Computed values

When the reaction Mo((CH3)3CN)2Cl2* + Al(CH3)3* → Mo((CH3)3CN)2Cl* + Al(CH3)3Cl* on Mo(110) is calculated with harmonic transition-state theory on rev-vdW-DF2 (remark: this method missed its lab check on barriers; a pose with a barely broken bond is lower; only an estimate, as no saddle converged), the log10 of the backward rate constant in site⁻¹ s⁻¹ at 300 °C and unit coverages is 11.9.